Computed values

La3Ni7Ru2 in R-3m by DFT (r2SCAN) => formation energy -0.19 eV per atom